At the RPA@r2SCAN level, AlCa2O4 in I4/mmm, no. 139 shows an E_form of -2.96 eV/atom.

At the PBEsol level, SnGe14Si in R3m, no. 160 shows an E_form of 0.03 eV/atom.

According to PBEsol, Sn2Cu2Rb3Cs in Pm, no. 6 (+1% equibiaxial strain in (010)) has a longest Sn bond length in the first coordination shell of 2.498 angstrom and a perpendicular strain ε_⊥ along the (010) normal of -0.501 %.

At the DSH level, SrBi2O4 in C2/m (-3% biaxial strain in the (100) plane) shows a calculated direct band gap of 4.972 eV.

According to PBEsol+DMFT, InCoFe14 in Cmmm, no. 65 has a maximum dynamically screened moment of a d shell in the paramagnetic state of 1.950 μ_B and a max. d-shell μ_inst of 2.421 μ_B.

At the r2SCAN level, V2CoPd9 in P4/mmm shows a magnetic moment of 0.44 μB per atom.

According to r2SCAN, TiCoScSi2 in C2/m, no. 12 (+2% equibiaxial strain in (100)) has a longest Co bond length in the first coordination shell of 2.350 angstrom and a perpendicular strain ε_⊥ along the (100) normal of -1.304 %.

At the revTPSS level, MgPbSSe in R3m, no. 160 (at 4 GPa) shows a calculated electronic band gap of 0.00 eV.

According to r2SCAN, Zn4CuAg in C2/m, no. 12 (-3% equibiaxial strain in (100)) has a longest Zn bond length in the first coordination shell of 2.986 angstrom and a perpendicular strain ε_⊥ along the (100) normal of 4.622 %.

According to BEEF-vdW, Al2Co5Ni in I4/mmm has an E_form of -0.21 eV/atom.

According to HSE06+D3(BJ), C2H8ClNOPb in P-1, no. 2 has a calculated direct band gap of 3.647 eV, a Hill shear modulus of 3.32 GPa, an E_VRH of 8.66 GPa and a Poisson's ratio (Hill) of 0.302.

According to r2SCAN, AgGaO2 in Pna21 has a strong-absorption onset (α = 10 μm⁻¹) of 3.273 eV, a reflectance (589 nm) of 13.09 %, an index of refraction at 589 nm of 2.096, a k (589 nm) of 0.247, an index of refraction at 193 nm of 1.932 and a k (193 nm) of 0.702.

At the r2SCAN level, NiMg2O4 in Imma, no. 74 shows an E_form of -2.10 eV/atom.

At the PBEsol level, Pb2Ir3Co3Ca4 in R-3m, no. 166 (+3% equibiaxial strain in (0001)) shows an atomic volume of 19.3 Å³ per atom.

According to PBEsol, Pt2CoRu5Al8 in I4/mmm (+2% biaxial strain in the (100) plane, other dimensions held) has a mean density of states in a window of roughly ±0.4 eV centred on E_F of 0.549 states/eV per atom, an elastic strain energy of 15.52 meV/atom and an average in-plane stress (tensile positive) of 9.104 GPa.

At the LDA level, vanadium disulfide (VS2) in R-3m, no. 166 (remark: not the ground state; doubtful) shows a mean density of states in a window of roughly ±0.2 eV centred on E_F of 0.730 states/eV per atom and a Fermi velocity averaged over the Fermi surface of 3.050 10⁵ m/s.